compound & symmetry & theory & remark & maximum local magnetic moment [Bohr magnetons] & saturation magnetization [T] & E(lowest non-FM order) − E(FM) [meV per magnetic atom] \\
\hline
Cu2Mg3(AsO4)3 & C2/c & r²SCAN+rVV10 & the magnetic order is undecided & 0.68 & 0.00 & -1 \\